At the r2SCAN level, the V_N-Sc_Al associate in wurtzite AlN in P6₃mc (charge state +3) (remark: such values missed their lab check) shows a mean N 1s BE shift vs. defect-free bulk in the initial-state approximation (2 atoms 2.5 Å from the defect centre, lower-valued of 2 groups at this distance) of 1.25 eV, a N 1s BE shift vs. defect-free bulk in the initial-state approximation (single atom 2.5 Å from the defect centre, higher-valued of 2 environments at this distance) of 1.31 eV, an initial-state ΔBE(N 1s) vs. defect-free crystal (single atom at r = 2.8 Å from defect center) of 1.91 eV, an initial-state N 1s core-level binding-energy shift relative to the perfect crystal, averaged over 2 atoms 3.2 Å from the defect center of 1.85 eV, an initial-state N 1s core-level binding-energy shift relative to the perfect crystal, averaged over 2 atoms 3.3 Å from the defect center of 1.89 eV and an initial-state N 1s core-level binding-energy shift relative to the perfect crystal, averaged over 2 atoms 3.6 Å from the defect center of 1.46 eV.

According to r2SCAN, the V_Ga-In_Ga associate in α-GaN (charge state -3) (remark: such values missed their lab check) has an initial-state ΔBE(N 1s) vs. defect-free crystal (single atom at r = 1.4 Å from defect center) of -2.59 eV, an initial-state ΔBE(N 1s) vs. defect-free crystal (single atom at r = 2.3 Å from defect center) of -1.28 eV, an initial-state N 1s core-level binding-energy shift relative to the perfect crystal, averaged over 2 atoms 2.6 Å from the defect center of -2.52 eV, an initial-state N 1s core-level binding-energy shift relative to the perfect crystal, averaged over 2 atoms 3.3 Å from the defect center of -1.13 eV and an initial-state ΔBE(N 1s) vs. defect-free crystal (single atom at r = 3.5 Å from defect center) of -2.56 eV.